Crystal  Symmetry  Case  Method  Remark  Result
Pb2Ti3O8  C2/m, No. 12  interstitial hydrogen atom (H_i)  DD-RSH-CAM  -  E(0/+) - E_VBM 2.97 eV; E_CBM - E(0/+) 0.70 eV; E(−/0) - E_VBM 3.08 eV; E_CBM - E(−/0) 0.59 eV
B1 magnesium oxide  -  boron-scandium pair (BMg–ScMg)  hybrid DFT (HSE06)  B_Mg–Sc_Mg(-2) has rearranged away from the named sites  E(2−/−) - E_VBM 6.30 eV; E_CBM - E(2−/−) 0.24 eV
In2AsP  I-42d, No. 122  tin-for-indium substitution (SnIn)  hybrid DFT (HSE06)  -  E(0/+) - E_VBM 0.91 eV; E_CBM - E(0/+) 0.00 eV
sapphire (alumina)  -  scandium-for-aluminum substitution (ScAl)  r2SCAN with HSE06 band edges  -  E(−/0) - E_VBM 7.78 eV; E_CBM - E(−/0) 0.31 eV
HZO  P21, No. 4  yttrium-for-zirconium substitution (YZr)  DD-RSH-CAM  further charges may be stable  E(−/+) - E_VBM 1.48 eV; E_CBM - E(−/+) 5.26 eV
Au3NbTe4  P-43m  Te vacancy  hybrid DFT (HSE06)  -  E(−/0) - E_VBM 1.01 eV; E_CBM - E(−/0) 0.56 eV; E(2−/−) - E_VBM 1.40 eV; E_CBM - E(2−/−) 0.18 eV
Al2Si2O7  C2/c  Mg on Al's site  r2SCAN with HSE06 band edges  further charges may be stable  E(−/0) - E_VBM 2.30 eV; E_CBM - E(−/0) 4.89 eV
Zn4B6O13  I-43m, No. 217  vacancy on the boron sublattice (VB)  r2SCAN with HSE06 band edges  -  E(0/+) - E_VBM 1.83 eV; E_CBM - E(0/+) 3.65 eV; E(−/0) - E_VBM 2.37 eV; E_CBM - E(−/0) 3.10 eV; E(3−/2−) - E_VBM 3.83 eV; E_CBM - E(3−/2−) 1.65 eV